## In diffusion along the Σ5 (210)[001] symmetric tilt grain boundary in fcc Rh
r2SCAN meta-GGA results
remark: this method missed its lab check
migration barrier of the pair of substitutional In and a vacancy on Rh sites (along [001]): 1.84 eV
migration barrier of the pair of substitutional In and a vacancy on Rh sites (along [1-20]): 2.09 eV
migration barrier of the In interstitial or interstitialcy (along [001]): 1.53 eV
migration barrier of the In interstitial or interstitialcy (along [1-20]): 2.09 eV

## AlN (aluminum nitride), antimony substitutional on nitrogen (Sb(N)), charge +1, spin 1/2, about C3v symmetry, nucleus: Sb with 4 Al at 2.39 to 2.55 Å, part of the defect and with the most spin
r2SCAN on HSE06 geometries results
remark: the isotropic part lacks core polarization; in a test radical the isotropic part was over 25% off the all-electron value
isotropic ¹²¹Sb hyperfine coupling a: 14.8 MHz
axial ¹²¹Sb hyperfine coupling b (A∥ = a + 2b): 435 MHz

## TiN (titanium nitride) [#225], close-packed A-type step (square microfacet) on the Ti-terminated (111) surface, single-layer unreconstructed step on the (112) vicinal, terrace width 6.9 Å, second most stable termination in PBEsol at mid-range chemical potentials, lowest-CN site Ti (CN = 3), ΔN_N = +0.33 per period relative to the stoichiometric crystal and terraces
DFT (PBEsol) results
remark: such dipoles came out smaller than the few measured ones
step dipole moment per period (positive if it lowers the work function): 0.445 D

## a free-standing (010) film of 6 cation layers cut from polar orthorhombic (Pca21) HfO2, polar axis c, with 1 HCl taken up on each face per 26 Å² cell
r2SCAN on r2SCAN+rVV10 geometries results
remark: not checked against measurements; the bare film is only metastable
energy change from the bare film (per HCl taken up, negative if favorable): -2.070 eV

## reaction Ir(C2H4)2(Cp)* + O* → Ir(cyclo[CCHCHCHCH])(C2H4)2* + OH* on Ir(111)
harmonic transition-state theory on r2SCAN+rVV10//rev-vdW-DF2 results
remark: the same calculation in rev-vdW-DF2 missed its lab check on barriers; an adsorbate's ring lies on the surface, and has nearly left its metal; a lower path, on which other bonds change too, may exist
log10 of the backward rate constant in s⁻¹ (300 °C, per site at unit coverages): -15.9

## migration of Ta vacancies along the (10-12) twin boundary in TaN with the WC structure
DFT (PBEsol) results
remark: not checked against measurements; the defect probably lies lower away from the boundary
segregation energy from the same defect in bulk TaN (negative if bound): -0.34 eV

## a-In–Ga–Zn–O with cation ratio In:Ga:Zn = 2:1:2, O atom (bonded to 2 In and 2 Zn; 3.61 Å from the defect) at an O vacancy holding two H (charge +2; as one H on metal and a hydroxyl; the missing O was bonded to 1 In, 1 Ga and 1 Zn; nearest metals Ga at 1.7 Å, In at 2.3 Å, Zn at 2.4 Å, In at 3.3 Å and Zn at 3.4 Å)
LAK on r2SCAN geometries results
remark: such values missed their lab check; a learned potential made the glass
quadrupole coupling C_Q of ¹⁷O: -1.63 MHz

## ordered Hf0.5Zr0.5O2 [#7], oxygen vacancy neighboring a hydrogen interstitial defect (V(O)–H(i)), O site, 2 Hf + 2 Zr neighbours at a mean 2.19 Å, net moment 0 μB at charge -1 and 1 μB at charge -2, metastable form at charge -2
HSE06 hybrid DFT results
remark: from an extrapolated curve; such values missed their lab check
relaxation energy (charge -2, from the geometry of charge -1): 0.67 eV
Huang Rhys factor (charge -2, from the geometry of charge -1): 19